With r2SCAN, we obtain for a Zn atom (bonded to 4 O; to 5 O without the defect; 2.36 Å from the defect) at an O vacancy (charge +2; the missing O was bonded to 2 Ga and 3 Zn; nearest metals Zn at 2.1 Å, Ga at 2.2 Å, Zn at 2.4 Å, Zn at 2.4 Å and Ga at 2.8 Å) in low-density a-InGaZnO$_4$ (ρ = 5.53 g/cm³) (remark: such values missed their lab check; a learned potential made the glass; includes a lasting rearrangement of the glass) a nuclear quadrupole coupling constant C_Q of ⁶⁷Zn of 15.5 MHz and an asymmetry η$_Q$ of the quadrupole coupling tensor of 0.64.